Computed values

r2SCAN gives Ca2LaZn in I4/mmm an ε_2 at 3 eV excluding the intraband (Drude) term of 4.0 and an ε_2 at 5 eV excluding the intraband (Drude) term of 4.2.

r2SCAN predicts that Hf6InN in R-3 has a modulus of elasticity in shear of 60.9 GPa, a Young's modulus of 158 GPa, a negative ratio of transverse to axial strain of 0.30, a calculated density of 12.7 g/cc, a bulk modulus of 131 GPa and a universal elastic anisotropy index of 0.50.

r2SCAN gives LaRhSi2 in Pnma a NN Rh–Si separation of 2.38 Å and a NN La–Si separation of 3.08 Å.

r2SCAN predicts that NbAu2 in P6/mmm has an average net Bader charge per Nb atom of 1.21 e and an average net Bader charge per Au atom of -0.61 e.

r2SCAN gives Sr2LaAu2 in P4/mbm an unscreened plasma energy of the conduction electrons of 2.65 eV, an energy of the lowest-lying plasmon of 8.52 eV, a localised surface plasmon Q factor (−ε_1/ε_2) for 633 nm light of 0.55, a solar absorptance of an opaque sample of 38 %, a VLT (10 nm film) of 38 % and a spectral width of the indefinite-permittivity range of 0.00 eV.

r2SCAN+U gives InCrF6 in R-3 a NN Cr–F separation of 1.91 Å and a NN In–F separation of 2.08 Å.

r2SCAN predicts that CuMg3O4 in Pm-3m has a ΔE_f of -2.39 eV/atom.

r2SCAN gives NiPd2Sn4 in C2/m a ΔE_f of -0.29 eV/atom.

r2SCAN gives InGaAl2O6 in C2/c an average atomic basin volume of indium from Bader analysis of 12.5 Å³, an average atomic basin volume of gallium from Bader analysis of 9.3 Å³, an average atomic basin volume of aluminum from Bader analysis of 3.3 Å³ and an average atomic basin volume of oxygen from Bader analysis of 14.6 Å³.

r2SCAN predicts that Sr2NiRhIn4 in Amm2 has a calculated bandgap of 0.00 eV.

r2SCAN+U gives Tl2NpI2Cl4 in I4/mmm a volume of 35.1 A^3/atom.

r2SCAN+U predicts that CaCoO3 in P21/m has a volume of 10.0 A^3/atom.

r2SCAN gives NaFeNbS3 in P21/m a ΔE_f of -1.12 eV/atom.

r2SCAN+rVV10 predicts that C9H9CuNO2S in P-1 has a band gap pressure coefficient of -45.0 meV/GPa, a calculated dE_g/d ln V of 0.61 eV, a calculated logarithmic volume derivative of the minimum direct bandgap of 0.40 eV and a bulk modulus of 13.5 GPa.

r2SCAN+rVV10 predicts that Mg6IrBi2 in Immm has a DOS at the Fermi level (SOC included) of 0.25 per eV per atom.

r2SCAN+rVV10 predicts that Na2AgUSe4 in P2/m has a magnitude of the U spin magnetic moment with spin-orbit coupling of 1.39 μ_B.

r2SCAN with spin–orbit coupling predicts that SrCd2ZnF8 in P-1 has a VB spin splitting of 0.00 meV, a coefficient α of the SOC-induced valence-band spin splitting of 0.00 eV Å, a SOC-induced conduction-band spin splitting of 0.00 meV and a linear spin-splitting coefficient of the conduction band of 0.00 eV Å.

r2SCAN+rVV10 gives Ba4PtSBr2 in P2/m a volume of 35.5 A^3/atom.

r2SCAN gives Ca3BiRu4O14 in R-3m a modulus of elasticity in shear of 97.8 GPa, a Young's modulus of 246 GPa, a negative ratio of transverse to axial strain of 0.26, a calculated density of 6.02 g/cc, a bulk modulus of 169 GPa and a universal elastic anisotropy index of 0.05.

r2SCAN gives Cm2GeMoO8 in I-4 a calculated bandgap of 2.39 eV.

r2SCAN predicts that matlockite-type SrClF has an electron effective mass in the ab plane of 0.47 m0 and a conduction-band effective mass along c of 0.89 m0.

r2SCAN+rVV10 gives C13H13ClN2O2 in P21 an electron effective mass along b of 2.3 m0, an electron effective mass at 3° from the a axis of 6.2 m0 and an electron effective mass at 3° from c* of 31 m0.

r2SCAN+rVV10 gives C18H24CuN2O12 in P-1 an elastic stiffness C24 of -1.2 GPa, an elastic stiffness C25 of -1.7 GPa, an elastic stiffness C26 of 12.4 GPa, an elastic stiffness C34 of 1.4 GPa, an elastic stiffness C35 of -1.1 GPa and an elastic stiffness C36 of 9.2 GPa.

r2SCAN+rVV10 predicts that C8H24MnN2Se10Sn4 in I-4 has a magnitude of the Mn spin magnetic moment with spin-orbit coupling of 4.27 μ_B.

r2SCAN predicts that YSiBO5 in P31 has an elastic stiffness C11 of 280 GPa, an elastic stiffness C12 of 107 GPa, an elastic stiffness C13 of 115 GPa, an elastic stiffness C33 of 295 GPa, an elastic stiffness C44 of 82.8 GPa and an elastic stiffness C14 of -1.2 GPa.

r2SCAN gives NH4RbSO4 in Pnma a S 3p PDOS per atom integrated over occupied states of 1.2, an occupied S 3p band centre relative to the VBM of -5.49 eV, an O 2p PDOS per atom integrated over occupied states of 4.9 and an occupied O 2p band centre relative to the VBM of -2.31 eV.

r2SCAN+rVV10 predicts that Rb3U3GeSe8 in R-3m has a volume of 32.4 A^3/atom.

r2SCAN+U gives NiCrO4 in C2/m an effective density of states in the valence band at 300 K of 2.1e+20 per cm³, an energy separation to the next valence band of the same spin of 0.01 eV and a splitting between the highest spin-up and highest spin-down valence states of 0.23 eV.

r2SCAN gives CaAu4ZnAl2 in R-3m a Drude plasma energy ħΩ_p of 6.23 eV, an rms band velocity at the Fermi level of 9.55 ×10⁵ m/s, a ρλ of 12.6 ×10⁻¹⁶ Ω m², an ω_p,min of 4.24 eV, a maximum plasma frequency of 7.02 eV and a resistivity–mean free path product along the best axis of 10.4 ×10⁻¹⁶ Ω m².

r2SCAN gives TiTaNbW in F-43m a W 5d PDOS per atom integrated over occupied states of 5.0 and a centroid of the occupied W 5d PDOS (E_F = 0) of -1.93 eV.

r2SCAN+U+rVV10 predicts that Tl6Fe3Br14 in P1 has an average net Bader charge per Tl atom of 0.70 e, an average net Bader charge per Fe atom of 1.36 e and an average net Bader charge per Br atom of -0.59 e.

r2SCAN predicts that NaTa2Si2O8(PO4) in Cc has an O 2p PDOS per atom integrated over occupied states of 5.0 and an occupied O 2p band centre relative to the VBM of -2.78 eV.